substitutional N at the O site in low-density amorphous InGaZnO4 (ρ = 4.75 g/cm³), charge +1, as N bonded to an O, with O bonded to Zn at 1.97 Å, Zn at 2.10 Å, and N bonded to Zn at 2.02 Å, In at 2.14 Å, In at 2.19 Å; r2SCAN (remark: a learned potential made the glass); r(O–N) 1.522 Å; highest local vibrational mode frequency of the defect (harmonic, frozen host) 766 cm-1; Bader charge q_Bader of that O -0.90 e; Bader charge q_Bader of that N -0.84 e
N_O defect in a-In-Zn-O (In/Zn = 1/3), charge +1, as N bonded to an O, with O bonded to Zn at 2.02 Å, Zn at 2.04 Å, Zn at 2.33 Å, and N bonded to Zn at 1.97 Å, Zn at 1.97 Å, In at 2.12 Å; r2SCAN (remark: a learned potential made the glass); r(O–N) 1.528 Å; highest local vibrational mode frequency of the defect (harmonic, frozen host) 754 cm-1; Bader charge q_Bader of that O -0.90 e; Bader charge q_Bader of that N -0.85 e
N occupying the oxygen site in amorphous 1:4:1 In-Ga-Zn oxide, charge +1, as N bonded to an O, with O bonded to Ga at 1.85 Å, and N bonded to Ga at 1.88 Å, Ga at 1.94 Å, Ga at 2.01 Å; r2SCAN (remark: a learned potential made the glass); r(O–N) 1.431 Å; highest local vibrational mode frequency of the defect (harmonic, frozen host) 971 cm-1; Bader charge q_Bader of that O -0.81 e; Bader charge q_Bader of that N -0.90 e